Simulation summary

monoclinic HfNbV₂O₈ (Cm, No. 8), Ta on the vanadium site (6-fold site), substitution level 1/6 by r²SCAN → lattice constant a 12.64 Å, lattice constant b 3.887 Å, lattice constant c 6.707 Å, mean distance from the doped site to its 6 nearest neighbours 2.013 Å, change in volume per atom 2.045 %
WMoSe2Te2 (Pmm2), neutral Mo vacancy (next to 4 Se and 2 Te), 24-atom cell by r2SCAN+rVV10 → mean outward shift of the defect site's first shell of neighbours -0.039 Å, largest shift of a host atom 0.137 Å
Cu5Al (P-62m), (10-10) surface, 7.6 Å film by vdW-DF3-opt2 → density of states within about 0.2 eV of the Fermi level 0.336 states/eV per atom
orthorhombic Ti₃Ir₂NiInAl₂ (Amm2, No. 38), neutral missing Ti atom (site 1 of 2), 27-atom supercell by r²SCAN → mean outward shift of the defect site's first shell of neighbours -0.025 Å, largest shift of a host atom 0.206 Å
tetragonal TiPt₂Al (P4/mmm, No. 123), neutral missing Ti atom, 32-atom supercell, elemental reference states by r2SCAN+SOC (remark: doubtful: it includes the strain energy of another functional's geometry) → defect formation energy 2.02 eV
orthorhombic Sc₅In₂Al (Fmmm, No. 69), Si on the Al site, substitution level 1/4 by r²SCAN → substitution energy -0.26 eV
cubic NaCaCrH₆ (F4̄3m, No. 216), neutral missing Ca atom, 36-atom supercell by HSE (remark: doubtful) → calculated widest gap near the Fermi level 1.746 eV
rhombohedral YCd₂SbO₆ (R3, No. 146), neutral missing Sb atom, 40-atom supercell by r2SCAN+D3(BJ)-ATM → calculated widest gap near the Fermi level 1.287 eV, calculated gap between filled and empty levels 0.397 eV
tetragonal iron vanadate (I4̄m2, No. 119), Cl on the O site, substitution level 1/16 by PBE0-1/3 → net spin moment of the cell 1 μB, largest spin moment on one atom 4.189 μB
orthorhombic AgCo₂NiF₈ (Cmmm, No. 65), (100) slab, 9.9 Å thick layer by r2SCAN+rVV10 (remark: not the ground state) → largest spin moment on one atom 2.893 μB
half-Heusler DyPtSb, Pb on the Sb site, substitution level 1/8 by r²SCAN (remark: doubtful: the cell isn't fully relaxed) → density of states within about 0.4 eV of the Fermi level 0.918 states/eV per atom, spin polarisation near the Fermi level -75.28 %, net spin moment of the cell 39.82 μB, largest spin moment on one atom 4.933 μB
trigonal CoCuAl (P3m1, No. 156) by BLYP → density of states within about 0.4 eV of the Fermi level 0.828 states/eV per atom, spin polarisation near the Fermi level -44.77 %, largest spin moment on one atom 1.125 μB